Relaxed structures from a DFT study of C on P's site at the P core of the 30° Shockley partial in InP (F-43m)

They can include metastable forms and reference structures, such as a clean host or a free molecule. Learned potentials proposed many of the starting structures, and made any amorphous part.

The defect in the dipole's cell (CIn288P287, charge +1), relaxed in r2SCAN:
576
Lattice="22.3452 -20.4671 0.9988 21.172 20.4671 -0.9253 0 0 16.707" pbc="T T T"
P 13.008 9.777 -0.403
In 27.541 7.236 -0.251
P 27.515 9.785 -0.254
In 15.434 10.618 -0.276
In 29.91 10.653 -0.336
P 15.469 13.187 -0.256
P 17.888 6.381 -0.225
P 25.142 6.376 -0.188
In 20.304 7.223 -0.189
P 20.283 9.778 -0.209
In 22.696 10.628 -0.203
P 22.704 13.182 -0.168
In 17.896 14.034 -0.177
In 25.112 14.036 -0.2
P 22.806 2.966 -0.099
In 17.948 3.827 -0.15
In 25.204 3.824 -0.126
P 17.97 16.598 -0.086
P 25.133 16.586 -0.122
In 20.402 17.466 -0.064
In 22.939 0.413 0.041
P 20.535 -0.431 0.053
In 15.814 0.43 0.058
P 18.293 -3.828 0.213
In 20.698 -2.983 0.179
In 28.001 -2.997 0.246
P 13.489 -0.489 0.208
In 13.547 -3.032 0.293
P 30.528 -7.239 0.396
P 32.97 -3.757 0.374
In 11.169 -6.526 0.499
In 32.947 -6.354 0.488
P 11.229 -4.023 0.53
P 8.741 -7.279 0.621
In 6.351 -3.006 0.73
In 35.422 -3.022 0.806
P 6.415 -0.458 0.891
In 4.099 0.465 1.008
P 42.961 -0.44 1.098
P 35.726 -0.455 1.178
In 40.573 0.43 1.163
P 4.423 3.001 1.242
In 6.893 3.788 1.326
P 6.931 6.358 1.428
In 35.996 3.94 1.468
P 35.98 6.47 1.54
C 9.983 -0.674 1.581
In 33.559 0.677 1.579
In 9.362 7.19 1.62
P 11.847 2.845 1.707
P 33.573 3.158 1.693
In 31.146 7.294 1.714
P 31.136 9.832 1.736
In 11.796 10.65 1.667
In 14.248 3.766 1.842
P 14.229 6.342 1.763
P 28.76 6.403 1.836
P 16.649 9.77 1.822
In 26.317 10.651 1.84
In 28.793 3.856 1.879
P 21.523 6.378 1.907
In 16.648 7.204 1.852
In 23.93 7.233 1.897
P 23.911 9.788 1.882
In 19.069 10.62 1.878
P 19.096 13.182 1.912
P 26.331 13.205 1.87
In 21.513 14.039 1.93
P 19.176 2.973 1.958
P 26.418 2.969 1.97
In 21.583 3.823 1.975
P 21.576 16.597 2.019
In 23.994 17.463 1.995
P 24.187 -0.442 2.13
P 31.394 -0.433 2.095
In 11.936 0.262 2.112
In 19.332 0.424 2.145
In 26.581 0.419 2.104
In 21.959 -16.617 2.24
P 16.936 -0.429 2.196
P 19.541 -17.479 2.283
P 22.014 -14.059 2.33
In 24.435 -13.214 2.339
In 21.998 -6.39 2.343
P 21.932 -3.835 2.27
In 17.09 -2.98 2.307
In 24.343 -2.996 2.281
In 17.224 -13.171 2.384
P 24.452 -10.652 2.373
P 17.207 -10.625 2.421
In 19.619 -9.784 2.373
In 26.875 -9.815 2.421
P 19.586 -7.231 2.36
P 26.865 -7.248 2.392
In 14.749 -6.39 2.45
P 14.702 -3.843 2.419
P 29.253 -3.831 2.37
In 31.683 -2.996 2.425
In 9.971 -2.801 2.39
In 29.287 -6.404 2.467
P 31.727 -10.696 2.565
In 12.374 -9.797 2.565
P 12.355 -7.256 2.612
P 34.164 -7.232 2.605
In 8.161 0.283 2.637
In 7.559 -6.375 2.708
In 36.599 -6.421 2.822
P 7.619 -3.83 2.755
P 36.653 -3.845 2.906
In 39.104 -3.012 3
P 2.983 -0.446 3.099
P 39.305 -0.447 3.22
In 0.604 0.434 3.155
In 36.95 0.483 3.296
P 8.178 2.834 3.363
P 37.111 3.024 3.552
In 10.588 3.715 3.727
P 10.591 6.303 3.727
In 34.783 7.284 3.655
In 32.325 3.951 3.803
P 32.364 6.476 3.794
In 13.004 7.197 3.832
P 13.009 9.777 3.774
In 29.923 10.68 3.827
In 27.542 7.254 3.925
P 27.525 9.803 3.919
In 15.432 10.627 3.899
P 15.459 13.197 3.922
P 15.508 2.961 3.967
P 29.991 3.005 3.985
In 17.932 3.806 4.028
In 25.201 3.832 4.048
P 17.881 6.367 3.952
P 25.147 6.384 3.984
In 20.299 7.218 3.989
P 20.288 9.778 3.967
In 22.702 10.636 3.973
P 22.727 13.195 4.006
In 17.888 14.036 3.998
In 25.139 14.063 3.97
P 25.219 16.621 4.05
P 22.808 2.969 4.071
P 17.948 16.6 4.09
In 20.378 17.459 4.111
P 27.783 -0.453 4.22
P 20.577 -0.439 4.217
In 15.588 0.413 4.216
In 22.965 0.418 4.202
In 30.14 0.47 4.159
P 23.142 -17.476 4.327
In 25.572 -16.622 4.336
P 13.144 -0.439 4.33
In 18.362 -16.602 4.382
P 25.635 -14.063 4.432
In 20.813 -13.198 4.424
P 23.212 -7.24 4.44
P 18.316 -3.839 4.386
P 25.574 -3.845 4.389
In 20.714 -2.99 4.353
In 27.992 -3.007 4.435
P 18.396 -14.047 4.466
In 28.066 -13.23 4.501
P 28.092 -10.662 4.52
P 20.818 -10.641 4.461
In 16.003 -9.79 4.522
In 23.235 -9.799 4.457
P 15.973 -7.244 4.52
In 18.375 -6.39 4.452
In 25.632 -6.406 4.468
In 13.441 -2.978 4.48
P 13.6 -10.649 4.618
In 30.518 -9.819 4.635
P 30.527 -7.239 4.578
In 11.096 -6.293 4.644
P 32.974 -3.768 4.575
P 11.007 -3.706 4.621
In 32.95 -6.366 4.673
P 8.733 -7.241 4.787
In 6.469 -2.965 4.877
P 6.832 -0.418 4.898
In 35.425 -3.009 4.996
In 4.374 0.411 5.096
P 42.871 -0.445 5.271
In 40.49 0.436 5.338
P 35.699 -0.439 5.364
P 4.47 2.969 5.399
In 6.925 3.769 5.433
P 6.946 6.345 5.576
In 35.987 3.936 5.677
P 35.976 6.468 5.74
In 9.37 7.186 5.785
In 11.798 10.65 5.844
In 33.538 0.679 5.888
P 11.839 2.88 5.92
P 33.561 3.162 5.892
P 14.231 6.354 5.947
In 31.137 7.304 5.891
P 31.13 9.841 5.901
In 14.263 3.784 6.035
P 28.753 6.408 6.009
In 16.654 7.21 6.027
P 16.652 9.775 5.994
In 26.308 10.63 6.017
P 19.18 2.971 6.129
P 26.402 2.968 6.143
In 28.775 3.863 6.075
P 21.523 6.372 6.082
In 23.929 7.223 6.074
P 23.903 9.777 6.059
In 19.073 10.624 6.052
P 19.101 13.187 6.08
P 26.303 13.18 6.054
In 21.52 14.045 6.097
In 24.005 17.482 6.139
In 21.588 3.818 6.151
P 21.588 16.604 6.177
P 16.934 -0.433 6.267
P 24.153 -0.449 6.31
P 31.365 -0.447 6.28
In 19.333 0.419 6.269
In 26.537 0.417 6.285
In 21.942 -16.615 6.419
P 19.521 -17.478 6.463
P 22.005 -14.058 6.507
In 24.425 -13.206 6.515
P 24.447 -10.647 6.549
P 19.58 -7.233 6.546
In 21.992 -6.395 6.525
P 14.696 -3.852 6.531
P 21.924 -3.839 6.456
In 17.085 -2.982 6.454
In 24.334 -3 6.462
In 17.219 -13.172 6.571
P 17.203 -10.626 6.61
In 19.615 -9.786 6.556
In 26.872 -9.814 6.6
P 26.862 -7.249 6.569
In 14.747 -6.401 6.602
P 29.245 -3.836 6.555
In 31.675 -3.006 6.625
In 12.103 0.388 6.556
P 31.731 -10.7 6.739
In 12.369 -9.793 6.691
P 12.342 -7.248 6.675
In 29.284 -6.408 6.65
P 34.164 -7.235 6.788
In 7.531 -6.434 6.898
In 9.942 -3.096 6.894
In 36.595 -6.406 7.004
P 7.536 -3.894 6.98
P 36.642 -3.832 7.1
In 39.095 -3.007 7.183
P 3.032 -0.423 7.152
In 0.632 0.431 7.25
In 7.692 0.418 7.183
P 39.28 -0.445 7.414
In 36.908 0.465 7.543
P 8.101 2.942 7.574
P 9.941 -0.633 7.744
P 37.101 3.013 7.748
In 34.762 7.317 7.844
In 10.566 3.725 7.941
P 10.578 6.311 7.908
In 32.32 3.961 8.011
P 32.349 6.492 7.967
In 12.997 7.203 8.013
P 13.009 9.781 7.953
In 29.909 10.648 8.006
P 15.552 2.972 8.146
P 17.894 6.385 8.128
In 27.539 7.233 8.112
P 20.287 9.781 8.144
P 27.513 9.782 8.099
In 15.435 10.627 8.072
P 15.469 13.197 8.09
In 25.111 14.04 8.15
P 29.981 3.004 8.154
In 17.96 3.831 8.203
In 25.201 3.819 8.237
P 25.14 6.372 8.165
In 20.31 7.224 8.165
In 22.699 10.629 8.151
P 22.704 13.185 8.184
In 17.898 14.039 8.17
P 25.138 16.592 8.228
In 30.095 0.463 8.326
P 22.802 2.963 8.253
P 17.972 16.601 8.255
In 20.404 17.469 8.28
P 27.738 -0.454 8.378
P 20.523 -0.432 8.397
In 15.852 0.436 8.394
In 22.929 0.41 8.387
P 23.152 -17.48 8.487
In 25.584 -16.628 8.483
In 20.691 -2.984 8.529
P 13.515 -0.476 8.506
In 18.345 -16.608 8.567
P 18.395 -14.054 8.646
P 25.639 -14.069 8.592
In 20.809 -13.203 8.604
P 20.818 -10.647 8.638
In 23.234 -9.804 8.637
P 23.211 -7.246 8.617
In 18.356 -6.381 8.629
In 25.628 -6.409 8.646
P 25.567 -3.85 8.565
P 18.284 -3.826 8.561
In 27.98 -3.001 8.616
In 28.074 -13.247 8.657
P 28.095 -10.676 8.691
In 15.985 -9.777 8.703
P 15.947 -7.225 8.7
In 13.545 -3.03 8.65
P 13.568 -10.601 8.794
In 30.519 -9.825 8.809
P 30.527 -7.245 8.756
In 11.179 -6.555 8.833
P 11.223 -4.044 8.845
P 32.98 -3.767 8.759
In 32.948 -6.358 8.853
P 8.74 -7.282 8.965
In 6.36 -3.006 9.077
In 35.423 -2.936 9.189
P 6.408 -0.444 9.204
In 4.075 0.457 9.328
P 42.96 -0.437 9.424
In 40.563 0.426 9.486
P 35.594 -0.387 9.571
P 4.416 2.994 9.589
In 6.872 3.818 9.647
P 6.926 6.377 9.772
In 35.927 3.91 9.862
P 35.97 6.454 9.905
P 9.979 -0.64 9.985
In 9.365 7.187 9.972
In 11.797 10.653 10.024
P 11.89 2.913 10.079
P 33.523 3.133 10.051
P 14.244 6.376 10.12
In 31.136 7.31 10.072
P 31.13 9.846 10.085
In 14.296 3.815 10.202
P 28.759 6.392 10.192
In 16.665 7.222 10.205
P 16.655 9.784 10.171
P 23.905 9.779 10.238
In 19.075 10.629 10.23
In 26.311 10.633 10.196
P 26.308 13.185 10.226
P 19.179 2.973 10.315
P 26.42 2.966 10.329
In 21.588 3.819 10.334
In 28.807 3.839 10.275
P 21.523 6.374 10.262
In 23.932 7.224 10.255
P 19.097 13.19 10.261
In 21.514 14.044 10.281
In 23.994 17.469 10.344
P 31.262 -0.461 10.386
P 21.576 16.603 10.366
P 24.158 -0.448 10.484
In 12.245 0.402 10.524
In 19.337 0.423 10.501
In 26.548 0.414 10.467
P 19.535 -17.484 10.632
In 21.951 -16.623 10.587
P 21.921 -3.839 10.622
In 24.331 -3 10.636
P 16.935 -0.423 10.556
P 22.011 -14.065 10.68
In 17.208 -13.18 10.745
In 24.433 -13.221 10.688
P 24.447 -10.66 10.724
In 19.612 -9.788 10.727
P 26.855 -7.261 10.744
P 19.579 -7.235 10.711
In 21.99 -6.395 10.697
P 29.227 -3.852 10.728
In 17.093 -2.975 10.659
In 33.502 0.666 10.683
P 17.201 -10.631 10.775
In 26.87 -9.825 10.77
In 14.746 -6.389 10.805
In 29.274 -6.415 10.823
P 14.7 -3.836 10.773
In 9.969 -3.099 10.839
In 31.641 -2.972 10.772
P 31.73 -10.698 10.919
In 12.372 -9.792 10.923
P 12.348 -7.247 10.97
P 34.168 -7.232 10.964
In 7.538 -6.433 11.064
P 7.563 -3.886 11.12
In 7.832 0.421 11.149
In 36.602 -6.41 11.17
P 36.667 -3.843 11.252
In 39.118 -3.011 11.351
P 2.994 -0.44 11.446
In 0.605 0.43 11.491
P 39.37 -0.458 11.56
In 36.986 0.387 11.644
P 8.136 2.923 11.726
P 37.105 2.966 11.901
In 34.775 7.293 12.012
In 10.595 3.706 12.114
P 10.585 6.297 12.085
P 13.008 9.776 12.13
In 32.377 3.998 12.172
P 32.349 6.521 12.153
In 12.999 7.197 12.193
In 29.925 10.672 12.188
P 15.517 2.965 12.33
P 30.04 2.97 12.339
P 17.884 6.371 12.307
P 25.151 6.378 12.342
In 20.301 7.22 12.344
In 27.55 7.245 12.284
P 20.286 9.78 12.321
P 27.526 9.796 12.275
In 15.433 10.623 12.251
In 22.7 10.635 12.328
P 15.463 13.191 12.267
In 25.131 14.057 12.33
P 22.814 2.968 12.432
In 17.94 3.811 12.387
In 25.21 3.824 12.411
P 22.719 13.194 12.361
In 17.889 14.033 12.352
P 17.956 16.595 12.443
P 25.201 16.616 12.408
In 30.123 0.395 12.517
In 20.381 17.46 12.464
P 27.74 -0.456 12.581
P 20.576 -0.437 12.58
In 15.629 0.418 12.612
In 22.968 0.417 12.57
P 23.139 -17.479 12.674
In 18.331 -16.62 12.73
In 25.565 -16.622 12.684
P 25.56 -3.854 12.742
P 18.316 -3.837 12.738
In 20.715 -2.989 12.708
P 18.396 -14.061 12.816
P 25.634 -14.063 12.783
In 20.809 -13.207 12.775
P 20.815 -10.648 12.812
In 23.232 -9.805 12.809
P 23.207 -7.246 12.792
In 18.375 -6.388 12.805
In 25.626 -6.414 12.821
In 13.461 -2.965 12.839
In 27.974 -3.004 12.787
P 13.183 -0.419 12.778
In 28.062 -13.223 12.853
P 28.094 -10.657 12.872
In 16.004 -9.786 12.876
P 15.973 -7.24 12.872
P 30.534 -7.234 12.927
P 32.992 -3.738 12.908
P 13.6 -10.638 12.975
In 30.521 -9.813 12.986
In 11.107 -6.32 13.038
In 32.952 -6.332 13.02
P 8.735 -7.249 13.148
P 11.04 -3.732 13.073
In 6.454 -3.004 13.261
In 35.463 -2.984 13.348
P 6.775 -0.447 13.359
In 4.324 0.415 13.495
In 33.603 0.658 13.491
P 42.906 -0.447 13.626
In 40.527 0.43 13.684
P 35.85 -0.473 13.78
P 4.45 2.974 13.757
In 6.892 3.8 13.818
P 6.936 6.368 13.937
In 35.966 3.918 14.003
P 35.986 6.458 14.081
In 9.366 7.192 14.141
P 33.582 3.107 14.223
In 11.796 10.656 14.197
P 11.822 2.855 14.292
P 14.224 6.343 14.302
In 31.137 7.314 14.255
P 16.648 9.771 14.348
P 31.131 9.849 14.269
In 14.246 3.769 14.392
In 28.812 3.84 14.401
P 21.523 6.374 14.437
P 28.761 6.395 14.367
In 16.647 7.204 14.381
In 23.931 7.224 14.427
P 23.903 9.777 14.413
In 19.069 10.621 14.407
In 26.309 10.63 14.37
P 19.097 13.184 14.438
P 26.305 13.179 14.409
P 19.182 2.972 14.489
P 26.425 2.969 14.505
In 21.589 3.819 14.507
In 21.515 14.043 14.455
P 21.58 16.603 14.536
In 23.996 17.479 14.506
P 31.498 -0.377 14.597
In 19.342 0.422 14.639
P 16.948 -0.436 14.657
P 24.167 -0.445 14.681
In 26.556 0.418 14.659
P 19.526 -17.48 14.805
In 21.943 -16.616 14.769
P 21.927 -3.838 14.811
In 17.095 -2.986 14.814
In 24.337 -2.999 14.817
P 22.009 -14.058 14.858
In 17.221 -13.175 14.916
In 24.428 -13.205 14.869
P 24.45 -10.646 14.901
In 19.618 -9.786 14.907
P 19.583 -7.232 14.898
P 26.868 -7.245 14.921
In 21.995 -6.393 14.878
P 14.71 -3.853 14.887
P 29.261 -3.824 14.893
In 31.676 -2.92 14.927
P 17.207 -10.626 14.96
In 26.875 -9.811 14.954
In 14.755 -6.399 14.959
In 29.29 -6.394 14.994
In 12.009 0.361 15.024
P 31.729 -10.695 15.092
In 12.372 -9.792 15.054
P 12.352 -7.25 15.062
P 34.165 -7.229 15.134
In 7.536 -6.438 15.259
In 9.934 -3.021 15.332
In 36.604 -6.428 15.355
P 7.546 -3.901 15.35
P 36.668 -3.863 15.442
In 39.111 -3.01 15.54
P 3.023 -0.427 15.551
In 0.627 0.432 15.626
In 7.726 0.408 15.617
P 39.365 -0.455 15.783
In 37.008 0.465 15.843
P 8.089 2.949 15.928
P 37.127 3.011 16.076
In 34.772 7.315 16.173
In 10.551 3.733 16.306
In 32.36 3.946 16.286
P 10.572 6.316 16.261
P 32.364 6.48 16.322
P 9.905 -0.632 16.413
In 12.992 7.198 16.369
P 15.541 2.964 16.499
P 30.016 3.007 16.51
In 30.19 0.462 16.626
P 27.818 -0.442 16.745
P 23.148 -17.478 16.844
In 25.579 -16.624 16.849
In 18.364 -16.605 16.912
P 25.584 -3.841 16.918
P 18.405 -14.05 16.994
P 25.638 -14.064 16.95
In 20.818 -13.199 16.955
In 28.074 -13.245 17.029
P 28.095 -10.672 17.05
P 20.825 -10.642 16.991
In 23.24 -9.798 16.989
P 23.22 -7.24 16.97
In 18.363 -6.382 16.983
In 25.638 -6.402 16.997
P 13.576 -10.606 17.148
In 15.991 -9.777 17.052
P 15.955 -7.227 17.054
In 30.518 -9.82 17.163
